Simulation summary

Within r²SCAN, cubic Ca1 Cd1 H6 Ru1 (F$\bar{4}$3m, #216) is found to have a volume of 9.5 Å³/atom. Nb2O4BrCl (Pmn21) was studied in HSE06, where its calculated band gap equals 3.09 eV. Within r²SCAN, tetragonal B1 Pr1 Pt3 (P4mm, #99) is found to have a density of 14.78 g/cm³, an energy above competing phases of -35 meV/atom and a states at Fermi level of 0.12 per eV per atom. Ti2Rh (I4/mmm) was studied in PBE, where its volume equals 15.4 Å³/atom.